| compound | symmetry | system | method | density of electronic states g(E) within roughly 0.4 eV on either side of the Fermi level [states/eV per atom] |
|---|---|---|---|---|
| Cr2Co | I4/mmm | neutral Cr vacancy, 27-atom cell | PBEsol | 1.081 |
| TaWMo14 | P4/mmm | point defect Nb_{Mo} (site 3 of 5), substitution level 1/28 | HSE06 | 0.397 |